Relaxed structures from a DFT study of an O vacancy near the interface of amorphous ZrO2 on amorphous SiO2

They can include metastable forms and reference structures, such as a clean host or a free molecule. Learned potentials proposed many of the starting structures, and made any amorphous part.

A periodic cell (O149Si35Zr40), relaxed in r2SCAN:
224
Lattice="11 0 0 0 11 0 0 0 24.5741" pbc="T T T"
O 3.053 1.733 0.021
O 7.132 3.753 0.036
Si 8.076 2.43 0.177
Zr 8.054 7.376 0.155
O 0.791 8.605 0.502
O 1.169 3.307 0.572
Zr 3.291 10.668 0.589
O 7.138 1.29 0.871
O 9.344 2.868 1.125
Zr 4.37 7.533 1.062
Zr 10.586 4.666 1.178
Zr 10.776 10.22 1.246
O 6.282 7.98 1.304
O 8.715 5.863 1.531
O 9.082 8.745 1.458
Zr 7.369 10.173 1.51
O 1.534 0.182 1.654
O 9.169 0.194 2.035
Zr 2.263 2.227 2.166
O 3.191 9.136 2.163
O 3.799 0.764 2.307
O 0.652 5.877 2.362
O 4.224 3.323 2.511
O 3.449 6.604 2.585
O 5.981 10.896 2.744
Zr 5.675 1.897 2.796
O 7.379 3.046 3.005
O 0.295 9.132 3.02
O 0.265 1.87 3.051
Zr 9.289 1.961 3.172
Zr 7.843 5.011 3.252
Zr 1.669 7.562 3.277
O 9.797 4.178 3.364
O 7.578 9.257 3.436
Zr 9.35 8.352 3.519
O 1.882 3.692 3.562
O 5.923 5.485 3.689
Zr 3.883 4.95 3.758
Zr 2.621 10.489 3.758
O 8.107 0.678 4.334
O 8.273 6.751 4.408
Zr 0.357 5.052 4.461
O 10.849 7.082 4.487
O 2.188 5.993 4.721
Zr 6.335 10.3 4.735
O 5.499 1.557 4.768
O 2.28 8.641 4.897
O 4.253 10.213 4.935
Zr 1.199 2.103 5.02
O 0.964 0.014 5.155
O 10.025 2.175 5.35
O 5.996 8.321 5.412
O 9.519 9.175 5.404
O 3.935 3.864 5.468
O 7.598 4.457 5.533
O 4.462 6.314 5.694
Zr 6.499 6.33 5.691
O 1.228 3.953 5.965
Zr 8.999 0.29 6.08
O 10.116 5.303 6.17
Zr 4.038 8.397 6.197
Zr 9.787 7.287 6.357
Zr 4.473 2.16 6.453
O 7.18 10.638 6.627
O 2.469 1.664 6.651
Zr 9.013 3.571 6.656
Zr 2.769 5.154 6.75
Zr 0.935 9.978 6.874
O 8.281 1.787 7.248
O 7.956 6.857 7.152
O 0.447 7.998 7.256
O 2.79 9.668 7.426
O 4.853 0.481 7.61
O 3.15 7.015 7.608
O 9.994 10.42 7.653
O 5.905 2.836 7.759
O 5.054 8.719 7.972
O 3.404 3.645 8.076
O 0.002 2.973 8.159
O 1.246 5.493 8.165
O 5.765 5.72 8.257
Zr 6.717 0.946 8.384
O 1.09 0.273 8.529
Zr 1.804 2.154 8.627
O 8.774 4.197 8.572
Zr 1.639 7.404 8.948
Zr 7.744 5.993 9.059
Zr 3.922 10.336 9.092
Zr 5.076 3.977 9.403
Zr 10.818 4.599 9.351
O 9.758 6.481 9.352
Zr 4.871 7.357 9.432
O 8.435 1.036 9.731
O 3.371 1.287 9.672
O 6.019 10.404 9.73
Zr 10.243 10.706 9.676
O 3.151 8.504 9.803
O 0.399 8.9 9.787
O 6.915 7.568 9.934
O 3.73 5.781 10.074
O 5.976 2.142 10.2
O 6.88 4.574 10.336
O 1.402 3.532 10.42
Zr 7.989 2.837 10.689
O 1.019 6.246 10.656
O 9.048 9.272 10.705
O 0.062 0.963 10.914
O 9.833 3.686 11.019
Zr 10.359 7.633 11.07
Zr 7.052 9.343 11.122
O 4.012 3.626 11.209
O 5.097 8.294 11.455
O 3.844 10.552 11.461
Zr 4.216 1.635 11.594
Zr 2.571 5.045 11.61
Zr 0.254 2.568 12.012
O 8.926 6.609 12.11
O 7.34 10.844 12.341
Si 4.167 9.262 12.379
O 2.373 1.863 12.521
O 7.957 2.348 12.581
O 0.321 7.906 12.754
O 5.496 1.577 13.09
O 0.968 4.289 13.144
Si 7.052 1.155 13.227
O 3.436 5.881 13.205
O 7.241 8.193 13.182
O 2.935 8.629 13.219
Si 8.366 7.044 13.539
O 5.191 9.727 13.589
O 0.27 1.758 13.859
Si 1.825 1.37 13.994
O 2.024 10.81 14.186
Si 0.045 7.607 14.308
Si 6.134 8.653 14.334
O 7.678 5.863 14.397
O 9.599 4.144 14.46
O 9.442 7.793 14.507
Si 0.196 4.552 14.583
Si 4.284 6.03 14.564
O 5.324 7.294 14.603
Si 2.334 9.301 14.582
O 7.473 0.876 14.764
O 5.035 4.602 14.789
O 0.405 6.129 14.813
O 2.721 2.146 15.074
O 0.982 8.621 15.136
Si 8.369 4.745 15.353
O 7.004 9.357 15.507
O 3.416 9.265 15.788
O 7.187 3.782 15.938
O 3.44 6.279 15.948
O 0.673 3.844 15.952
Si 7.637 10.816 15.953
Si 5.569 3.895 16.151
O 4.898 2.442 16.442
O 9.177 10.844 16.488
Si 3.35 1.981 16.552
O 9.098 5.422 16.627
O 0.266 1.417 17.023
O 3.067 0.491 17.079
O 6.786 0.269 17.245
Si 0.858 2.934 17.266
Si 3.355 9.926 17.264
O 5.055 4.819 17.404
Si 4.178 6.197 17.397
O 2.458 2.909 17.541
Si 9.986 0.634 17.658
O 5.269 7.369 17.661
O 4.729 9.873 18.044
Si 8.877 5.698 18.196
O 2.347 9.06 18.184
O 9.119 1.791 18.428
O 7.549 6.52 18.425
Si 6.171 10.386 18.431
O 0.119 3.486 18.604
O 3.077 6.46 18.558
O 10.126 6.542 18.749
Si 6.403 7.532 18.808
O 7.014 9.036 18.752
O 10.385 10.591 18.836
O 8.667 4.313 18.993
Si 9.674 3.091 19.237
Si 2.571 7.854 19.255
O 6.059 0.28 19.748
O 1.178 7.561 19.943
Si 10.635 7.223 20.11
O 5.87 7.152 20.296
O 3.586 8.347 20.436
Si 9.94 10.213 20.351
O 9.866 8.607 20.462
O 8.489 10.797 20.748
O 9.74 2.847 20.851
Si 7.066 0.527 20.965
O 7.256 2.115 21.071
O 10.438 6.19 21.349
Si 4.695 7.573 21.334
O 0.038 10.855 21.37
Si 8.45 2.878 21.837
O 3.949 6.293 21.996
O 7.914 4.364 22.17
O 6.339 0.009 22.303
O 5.359 8.555 22.463
Si 0.564 0.308 22.822
O 1.164 1.828 22.811
O 5.298 4.242 22.834
O 1.121 7.49 22.781
Si 10.697 6.639 22.887
O 2.727 4.045 23.097
Si 3.969 5.124 23.138
O 1.817 10.242 23.239
O 8.689 2.12 23.263
Si 6.784 4.662 23.299
Si 6.076 9.767 23.271
O 9.507 7.57 23.411
O 6.852 6.208 23.681
Si 2.032 2.769 23.827
Si 1.681 8.626 23.755
O 10.781 5.4 23.936
O 10.525 0.065 24.011
O 7.46 9.358 24.027
O 3.231 8.548 24.219
O 4.067 5.869 24.57
O 5.197 10.287 24.557

A periodic cell (O149Si35Zr40, charge +2), relaxed in HSE06:
224
Lattice="11 0 0 0 11 0 0 0 24.5741" pbc="T T T"
O 7.033 3.721 0.115
Zr 7.976 7.398 0.093
Si 7.988 2.409 0.221
Zr 3.19 10.731 0.349
O 1.082 3.337 0.487
O 0.777 8.629 0.465
Zr 4.324 7.557 0.907
O 7.014 1.305 0.976
Zr 10.685 10.199 1.141
O 1.395 0.289 1.242
O 9.264 2.833 1.172
Zr 10.468 4.769 1.165
O 6.204 8.06 1.218
O 9.034 8.734 1.364
Zr 7.279 10.139 1.498
O 8.67 5.888 1.558
O 9.082 0.183 1.994
Zr 1.951 2.175 1.95
O 3.466 9.347 1.966
O 3.626 0.974 2.21
O 0.588 5.906 2.351
O 4.432 3.575 2.49
O 3.463 6.757 2.546
Zr 5.612 2.031 2.723
O 0.211 9.104 2.931
O 5.848 10.811 2.874
O 0.319 1.546 3.177
Zr 9.259 1.887 3.179
O 7.358 2.949 3.196
O 9.847 4.112 3.288
Zr 7.882 4.995 3.343
Zr 1.726 7.749 3.345
O 7.576 9.093 3.275
Zr 9.387 8.237 3.405
O 1.805 3.463 3.51
Zr 3.973 10.464 3.612
Zr 4.018 5.103 3.753
O 6.006 5.538 3.84
O 8.257 0.563 4.439
Zr 0.374 5.119 4.365
O 8.526 6.609 4.356
O 4.747 1.513 4.522
O 0.023 7.222 4.53
O 2.786 8.93 4.571
O 2.218 6.03 4.651
Zr 6.94 9.852 5.027
Zr 1.04 2.147 5.12
O 10.003 2.385 5.315
O 9.152 9.056 5.338
O 4.949 10.038 5.274
O 3.962 3.946 5.443
O 7.675 4.42 5.563
O 0.313 0.206 5.664
O 4.437 6.346 5.711
O 6.301 8.024 5.687
O 1.25 3.973 5.872
Zr 6.486 6.078 5.999
O 10.209 5.359 6.077
Zr 9.24 0.446 6.207
Zr 9.838 7.34 6.322
Zr 4.204 8.377 6.312
Zr 4.4 2.197 6.449
O 2.407 1.625 6.6
Zr 9.119 3.701 6.748
Zr 2.779 5.206 6.704
O 7.391 10.665 6.821
O 8.129 6.703 7.212
O 0.49 8.104 7.217
Zr 0.94 10.14 7.202
O 8.375 1.907 7.263
O 2.866 9.715 7.406
O 4.898 0.554 7.609
O 3.207 7.022 7.643
O 5.904 2.886 7.665
O 9.928 10.361 7.807
O 3.405 3.647 8.009
O 5.129 8.748 8.04
O 0.073 3.074 8.117
O 1.262 5.542 8.119
O 5.874 5.746 8.147
Zr 6.767 1.009 8.359
O 1.03 0.42 8.738
Zr 1.851 2.259 8.697
O 8.855 4.253 8.662
Zr 1.654 7.432 8.924
Zr 4.034 10.357 9.098
Zr 7.848 6.068 9.155
Zr 5.14 3.978 9.373
Zr 10.883 4.651 9.408
O 9.853 6.517 9.395
Zr 4.883 7.362 9.487
O 3.412 1.313 9.643
O 8.465 1.11 9.734
O 6.07 10.48 9.729
O 3.186 8.515 9.773
O 0.436 8.938 9.764
Zr 10.168 10.767 9.817
O 6.92 7.623 9.916
O 6.032 2.22 10.134
O 3.839 5.749 10.065
O 6.885 4.632 10.305
O 1.424 3.523 10.418
O 1.112 6.25 10.623
Zr 8.03 2.903 10.69
O 9.077 9.284 10.775
O 9.88 3.732 11.042
O 10.932 0.963 11.128
Zr 10.433 7.678 11.083
Zr 7.064 9.377 11.139
O 4.025 3.625 11.162
O 5.107 8.335 11.426
O 3.87 10.576 11.429
Zr 4.192 1.656 11.597
Zr 2.638 5.06 11.639
O 8.933 6.641 11.993
Zr 0.261 2.612 12.093
O 7.381 10.893 12.298
Si 4.18 9.297 12.37
O 2.379 1.899 12.539
O 7.957 2.406 12.554
O 0.401 7.793 12.75
O 5.512 1.596 13.02
O 7.267 8.2 13.118
Si 7.07 1.196 13.191
O 1.027 4.334 13.181
O 3.508 5.9 13.186
O 2.949 8.676 13.205
Si 8.384 7.026 13.445
O 5.239 9.742 13.546
O 0.306 1.84 13.926
Si 1.849 1.408 14.031
O 2.015 10.842 14.151
O 7.703 5.821 14.261
Si 0.072 7.582 14.31
Si 6.187 8.67 14.296
O 9.462 7.753 14.415
O 9.66 4.177 14.487
Si 0.254 4.571 14.643
Si 4.348 6.049 14.564
O 5.381 7.316 14.568
Si 2.32 9.339 14.564
O 7.479 0.916 14.717
O 5.07 4.613 14.78
O 0.459 6.145 14.89
O 2.769 2.151 15.099
O 0.957 8.669 15.091
Si 8.381 4.777 15.311
O 7.08 9.383 15.431
O 3.385 9.3 15.772
O 7.22 3.795 15.895
O 3.522 6.316 15.946
Si 7.667 10.854 15.899
O 0.705 3.869 16.019
Si 5.608 3.901 16.141
O 4.941 2.453 16.435
O 9.199 10.922 16.43
Si 3.398 1.996 16.58
O 9.006 5.554 16.577
O 0.307 1.435 17.034
O 3.126 0.51 17.112
O 6.779 0.271 17.169
Si 0.905 2.938 17.322
Si 3.363 9.937 17.259
O 5.095 4.813 17.395
Si 4.268 6.217 17.393
Si 10.014 0.652 17.631
O 2.506 2.917 17.569
O 5.422 7.325 17.629
O 4.763 9.803 17.98
Si 8.923 5.719 18.172
O 2.354 9.092 18.192
Si 6.182 10.386 18.358
O 9.171 1.775 18.468
O 3.181 6.527 18.55
O 7.673 6.564 18.622
O 0.181 3.444 18.684
O 10.236 6.5 18.669
O 7.063 9.074 18.713
O 10.383 10.54 18.747
Si 6.481 7.566 18.825
O 8.727 4.299 18.9
Si 9.703 3.089 19.264
Si 2.602 7.884 19.251
O 6.051 0.316 19.648
O 1.223 7.523 19.936
Si 10.673 7.2 20.042
O 5.883 7.249 20.3
Si 9.922 10.183 20.253
O 9.892 8.58 20.387
O 3.577 8.4 20.458
O 8.475 10.774 20.656
Si 7.06 0.513 20.865
O 9.676 2.902 20.894
O 7.231 2.094 21.055
O 10.407 6.176 21.285
Si 4.689 7.601 21.318
O 0.002 10.865 21.271
Si 8.375 2.875 21.861
O 3.957 6.284 21.924
O 7.802 4.336 22.243
O 6.322 10.956 22.179
O 5.331 8.517 22.527
Si 0.454 0.301 22.739
O 1.006 7.52 22.736
O 1.033 1.831 22.778
Si 10.597 6.649 22.815
O 5.188 4.203 22.899
O 2.594 4.098 22.967
Si 3.872 5.136 23.067
Si 6.036 9.803 23.222
O 1.745 10.268 23.158
O 8.573 2.104 23.304
O 9.368 7.55 23.311
Si 6.67 4.618 23.368
Si 1.939 2.817 23.698
Si 1.601 8.649 23.677
O 6.733 6.154 23.792
O 10.679 5.456 23.923
O 10.394 10.961 23.885
O 7.399 9.418 24.039
O 3.157 8.612 24.125
O 5.126 10.42 24.44
O 3 1.847 24.484
O 3.891 5.898 24.493

A periodic cell (O149Si35Zr40, charge +1, net moment 1 μB), relaxed in HSE06:
224
Lattice="11 0 0 0 11 0 0 0 24.5741" pbc="T T T"
O 7.054 3.722 0.115
Zr 8.017 7.407 0.12
Si 8.012 2.408 0.223
Zr 3.248 10.746 0.348
O 0.776 8.68 0.504
O 1.153 3.334 0.552
O 7.044 1.292 0.96
Zr 4.327 7.578 0.963
O 9.299 2.844 1.148
Zr 10.54 4.734 1.188
O 6.22 8.047 1.229
O 1.517 0.293 1.331
Zr 10.749 10.281 1.254
O 9.037 8.768 1.387
Zr 7.272 10.142 1.507
O 8.708 5.922 1.577
O 9.082 0.19 2.019
Zr 2.148 2.198 2.028
O 3.45 9.328 1.992
O 3.825 0.932 2.08
O 0.636 5.891 2.358
O 4.238 3.443 2.483
O 3.436 6.729 2.564
Zr 5.635 1.991 2.735
O 0.192 9.101 2.976
O 5.86 10.821 2.951
O 0.297 1.617 3.096
O 7.38 2.987 3.111
Zr 9.284 1.92 3.173
O 9.83 4.151 3.284
Zr 7.866 4.995 3.291
Zr 1.678 7.701 3.347
O 7.549 9.104 3.285
Zr 9.343 8.239 3.416
O 1.771 3.548 3.514
Zr 3.79 10.501 3.629
Zr 3.944 5.04 3.736
O 5.949 5.466 3.744
O 8.22 0.595 4.417
Zr 0.379 5.055 4.398
O 8.368 6.637 4.399
O 10.941 7.153 4.494
O 4.996 1.618 4.585
O 2.718 8.874 4.593
O 2.194 6.027 4.697
Zr 6.79 10.001 4.921
Zr 1.11 2.065 5.069
O 10.016 2.357 5.274
O 9.2 9.077 5.321
O 4.799 10.118 5.28
O 3.905 3.916 5.433
O 7.646 4.41 5.534
O 6.22 8.115 5.576
O 0.311 0.182 5.65
O 4.467 6.316 5.696
O 1.246 3.912 5.891
Zr 6.519 6.162 5.853
O 10.182 5.34 6.094
Zr 9.228 0.39 6.155
Zr 9.818 7.34 6.309
Zr 4.176 8.369 6.272
Zr 4.428 2.196 6.455
O 2.425 1.606 6.639
Zr 9.089 3.658 6.69
Zr 2.771 5.183 6.703
O 7.34 10.661 6.76
O 8.396 1.854 7.246
O 8.081 6.754 7.178
O 0.481 8.078 7.205
Zr 0.924 10.115 7.189
O 2.843 9.695 7.428
O 4.895 0.545 7.628
O 3.192 7.013 7.61
O 5.928 2.866 7.675
O 9.904 10.329 7.792
O 3.423 3.641 8.017
O 5.119 8.727 8.012
O 0.063 3.043 8.137
O 1.261 5.523 8.122
O 5.857 5.741 8.169
Zr 6.78 0.969 8.333
O 8.841 4.241 8.606
O 1 0.4 8.727
Zr 1.847 2.233 8.656
Zr 1.66 7.421 8.912
Zr 7.819 6.034 9.096
Zr 4.03 10.338 9.087
Zr 5.14 3.974 9.362
Zr 10.862 4.628 9.381
O 9.822 6.492 9.393
Zr 4.896 7.345 9.459
O 3.383 1.282 9.644
O 8.453 1.083 9.729
O 0.429 8.916 9.75
O 6.083 10.441 9.713
O 3.192 8.491 9.772
Zr 10.162 10.745 9.796
O 6.929 7.587 9.926
O 6.008 2.193 10.145
O 3.823 5.748 10.055
O 6.896 4.603 10.298
O 1.42 3.521 10.414
O 1.1 6.247 10.617
Zr 8.013 2.872 10.687
O 9.074 9.261 10.764
O 9.865 3.7 11.019
O 10.915 0.933 11.128
Zr 10.425 7.652 11.07
Zr 7.065 9.352 11.125
O 4.024 3.619 11.152
O 5.117 8.317 11.429
O 3.886 10.563 11.424
Zr 4.207 1.647 11.569
Zr 2.627 5.05 11.608
O 8.961 6.627 12.049
Zr 0.267 2.594 12.057
O 7.37 10.866 12.3
Si 4.191 9.284 12.363
O 2.387 1.884 12.52
O 7.941 2.383 12.555
O 0.391 7.826 12.743
O 5.501 1.572 13.028
O 7.272 8.194 13.139
Si 7.058 1.169 13.19
O 1.01 4.321 13.161
O 3.496 5.885 13.174
O 2.955 8.671 13.201
Si 8.399 7.039 13.484
O 5.235 9.731 13.555
O 0.31 1.831 13.904
Si 1.853 1.404 14.009
O 2.022 10.839 14.159
O 7.713 5.851 14.325
Si 0.078 7.59 14.301
Si 6.179 8.659 14.302
O 9.474 7.782 14.448
O 9.642 4.163 14.476
Si 4.331 6.04 14.548
Si 0.239 4.562 14.615
O 5.367 7.305 14.57
Si 2.335 9.335 14.56
O 7.477 0.892 14.72
O 5.064 4.61 14.778
O 0.443 6.137 14.858
O 2.764 2.157 15.083
O 0.982 8.652 15.098
Si 8.389 4.768 15.332
O 7.059 9.37 15.454
O 3.401 9.301 15.771
O 7.212 3.803 15.916
O 3.495 6.306 15.928
Si 7.655 10.84 15.912
O 0.693 3.864 15.996
Si 5.597 3.909 16.144
O 4.923 2.463 16.445
O 9.183 10.904 16.463
Si 3.379 2.002 16.568
O 9.068 5.492 16.603
O 0.281 1.439 17.039
O 3.098 0.514 17.095
O 6.77 0.273 17.182
Si 0.881 2.945 17.305
Si 3.354 9.944 17.254
O 5.08 4.83 17.391
Si 4.228 6.22 17.38
O 2.481 2.919 17.558
O 5.352 7.356 17.635
Si 9.994 0.659 17.653
O 4.742 9.84 18.001
Si 8.913 5.722 18.184
O 2.347 9.088 18.181
Si 6.169 10.397 18.375
O 9.144 1.798 18.463
O 3.129 6.509 18.532
O 7.623 6.564 18.511
O 0.152 3.466 18.662
O 10.193 6.534 18.713
O 7.033 9.072 18.723
Si 6.447 7.563 18.805
O 10.379 10.578 18.796
O 8.706 4.326 18.955
Si 2.593 7.88 19.242
Si 9.687 3.102 19.268
O 6.045 0.322 19.669
O 1.215 7.551 19.943
Si 10.668 7.222 20.081
O 5.888 7.212 20.289
Si 9.919 10.208 20.303
O 3.596 8.381 20.43
O 9.895 8.604 20.43
O 8.459 10.779 20.68
Si 7.048 0.523 20.893
O 9.681 2.891 20.892
O 7.226 2.104 21.063
O 10.441 6.187 21.317
Si 4.699 7.591 21.312
O 10.974 10.894 21.338
Si 8.382 2.876 21.867
O 3.96 6.288 21.932
O 7.82 4.341 22.242
O 6.313 10.967 22.209
O 5.348 8.524 22.496
Si 0.464 0.332 22.799
O 1.042 1.864 22.809
O 1.039 7.53 22.781
O 5.21 4.226 22.909
Si 10.642 6.643 22.854
O 2.614 4.115 23.003
Si 3.892 5.152 23.094
Si 6.069 9.779 23.231
O 1.754 10.288 23.178
O 8.583 2.1 23.298
O 9.413 7.541 23.342
Si 6.697 4.632 23.377
Si 1.966 2.828 23.741
Si 1.608 8.677 23.724
O 6.78 6.166 23.792
O 10.73 5.436 23.942
O 10.439 0.021 23.98
O 7.439 9.395 24.024
O 3.172 8.626 24.146
O 3.049 1.842 24.461
O 3.927 5.924 24.512
O 5.195 10.363 24.489

A periodic cell (O149Si35Zr40), relaxed in HSE06:
224
Lattice="11 0 0 0 11 0 0 0 24.5741" pbc="T T T"
O 7.051 3.715 0.106
Zr 8.021 7.396 0.139
Si 8.014 2.403 0.223
Zr 3.247 10.751 0.347
O 0.737 8.685 0.487
O 1.15 3.324 0.574
O 7.049 1.28 0.951
Zr 4.314 7.599 0.984
O 9.309 2.84 1.126
Zr 10.589 4.702 1.186
O 1.528 0.277 1.332
O 6.218 8.037 1.252
Zr 10.755 10.3 1.274
O 9.014 8.758 1.416
O 8.705 5.895 1.534
Zr 7.266 10.132 1.528
O 9.075 0.181 2.027
O 3.878 0.899 2.048
O 3.374 9.303 1.988
Zr 2.201 2.158 2.11
O 0.648 5.9 2.351
O 4.223 3.395 2.518
O 3.432 6.715 2.567
Zr 5.665 1.966 2.743
O 5.842 10.825 2.947
O 7.397 3.011 3.047
O 0.192 9.101 2.977
O 0.268 1.64 3.056
Zr 9.299 1.934 3.17
Zr 7.867 4.993 3.227
O 9.826 4.172 3.268
Zr 1.659 7.677 3.334
O 7.546 9.158 3.338
O 1.751 3.598 3.5
Zr 9.336 8.277 3.454
Zr 3.66 10.517 3.63
Zr 3.93 5.022 3.73
O 5.942 5.476 3.685
O 8.209 0.61 4.412
Zr 0.392 5.022 4.405
O 8.318 6.662 4.367
O 10.918 7.127 4.49
O 2.675 8.84 4.613
O 5.278 1.672 4.659
O 2.194 6.023 4.708
Zr 6.682 10.124 4.893
Zr 1.184 2.011 5.042
O 10.003 2.364 5.249
O 4.684 10.2 5.293
O 3.903 3.895 5.427
O 9.28 9.078 5.355
O 7.62 4.426 5.499
O 6.165 8.198 5.52
O 0.312 0.188 5.657
Zr 6.539 6.234 5.728
O 4.493 6.311 5.679
O 1.267 3.896 5.9
Zr 9.225 0.389 6.135
O 10.174 5.323 6.098
Zr 9.832 7.327 6.32
Zr 4.151 8.382 6.25
Zr 4.463 2.183 6.436
Zr 9.052 3.651 6.635
O 2.449 1.6 6.665
Zr 2.771 5.167 6.695
O 7.32 10.674 6.743
O 8.049 6.764 7.143
O 0.483 8.069 7.221
Zr 0.913 10.109 7.189
O 8.406 1.843 7.25
O 2.83 9.69 7.445
O 4.901 0.546 7.649
O 3.184 7.014 7.585
O 5.941 2.86 7.691
O 9.897 10.338 7.798
O 3.436 3.648 8.027
O 5.109 8.723 8.004
O 1.264 5.516 8.125
O 0.07 3.022 8.16
O 5.823 5.736 8.232
Zr 6.791 0.961 8.33
Zr 1.858 2.226 8.627
O 8.841 4.244 8.568
O 1.003 0.387 8.735
Zr 1.673 7.416 8.911
Zr 7.8 6.014 9.059
Zr 4.025 10.337 9.084
Zr 5.137 3.975 9.36
Zr 10.853 4.619 9.359
O 9.803 6.491 9.379
Zr 4.904 7.344 9.449
O 8.449 1.073 9.74
O 3.377 1.277 9.656
O 6.09 10.425 9.712
O 3.196 8.489 9.777
O 0.427 8.907 9.755
Zr 10.171 10.74 9.795
O 6.938 7.576 9.928
O 3.791 5.768 10.062
O 6 2.184 10.164
O 6.913 4.586 10.3
O 1.421 3.531 10.425
O 1.082 6.246 10.614
Zr 8.008 2.859 10.695
O 9.076 9.257 10.766
O 9.858 3.693 11.011
O 10.908 0.925 11.142
Zr 10.415 7.637 11.056
Zr 7.068 9.343 11.113
O 4.026 3.628 11.157
O 5.125 8.313 11.439
O 3.896 10.564 11.429
Zr 4.216 1.653 11.558
Zr 2.616 5.053 11.59
Zr 0.272 2.598 12.038
O 8.96 6.621 12.066
O 7.354 10.849 12.315
Si 4.195 9.283 12.363
O 2.391 1.884 12.518
O 7.933 2.369 12.567
O 0.381 7.817 12.739
O 5.492 1.566 13.042
Si 7.046 1.156 13.197
O 0.992 4.321 13.166
O 3.482 5.883 13.178
O 7.265 8.189 13.151
O 2.948 8.673 13.193
Si 8.395 7.04 13.493
O 5.22 9.724 13.575
O 0.308 1.837 13.897
Si 1.848 1.406 13.999
O 2.011 10.84 14.164
O 7.707 5.855 14.342
Si 0.071 7.584 14.294
Si 6.17 8.651 14.309
O 9.627 4.154 14.486
Si 4.317 6.035 14.546
O 9.468 7.786 14.457
Si 0.225 4.555 14.613
O 5.357 7.297 14.581
Si 2.327 9.334 14.55
O 7.465 0.882 14.732
O 5.053 4.605 14.782
O 0.423 6.131 14.864
O 2.756 2.155 15.084
O 0.979 8.644 15.091
Si 8.381 4.766 15.341
O 7.046 9.36 15.469
O 3.389 9.297 15.768
O 7.2 3.804 15.928
O 3.478 6.296 15.927
Si 7.646 10.83 15.921
O 0.681 3.861 15.999
Si 5.584 3.906 16.147
O 4.912 2.459 16.453
O 9.176 10.893 16.469
Si 3.366 1.997 16.567
O 9.067 5.483 16.613
O 0.271 1.433 17.044
O 3.084 0.509 17.096
O 6.774 0.264 17.201
Si 3.344 9.939 17.248
Si 0.868 2.941 17.305
O 5.063 4.826 17.395
Si 4.207 6.212 17.379
O 2.469 2.913 17.56
O 5.323 7.353 17.642
Si 9.982 0.655 17.657
O 4.734 9.841 17.991
Si 8.899 5.721 18.189
O 2.342 9.082 18.179
Si 6.158 10.387 18.387
O 9.129 1.8 18.456
O 3.104 6.496 18.529
O 7.596 6.551 18.492
O 0.139 3.463 18.662
O 10.166 6.547 18.726
O 7.012 9.056 18.738
Si 6.423 7.548 18.81
O 10.366 10.582 18.808
O 8.695 4.327 18.963
Si 2.582 7.873 19.241
Si 9.673 3.099 19.27
O 6.022 0.305 19.685
O 1.2 7.553 19.937
Si 10.655 7.226 20.094
O 5.871 7.181 20.29
Si 9.907 10.216 20.319
O 3.592 8.367 20.423
O 9.889 8.611 20.445
O 8.438 10.774 20.679
Si 7.028 0.515 20.908
O 9.664 2.882 20.889
O 7.209 2.098 21.058
O 10.435 6.185 21.322
Si 4.688 7.576 21.319
O 10.952 10.915 21.349
Si 8.364 2.87 21.866
O 3.94 6.282 21.941
O 7.804 4.337 22.232
O 6.303 10.961 22.227
O 5.349 8.518 22.483
Si 0.453 0.343 22.815
O 1.035 1.871 22.823
O 1.034 7.535 22.772
O 5.203 4.231 22.914
Si 10.646 6.635 22.865
O 2.61 4.112 23.032
Si 3.881 5.153 23.116
Si 6.071 9.759 23.244
O 1.738 10.29 23.167
O 8.568 2.091 23.289
Si 6.692 4.635 23.379
O 9.412 7.524 23.352
Si 1.591 8.683 23.724
Si 1.961 2.822 23.777
O 6.778 6.169 23.784
O 10.755 5.423 23.937
O 10.427 0.032 23.992
O 7.443 9.377 24.024
O 3.157 8.623 24.137
O 3.058 1.824 24.451
O 3.93 5.937 24.524
O 5.197 10.317 24.507
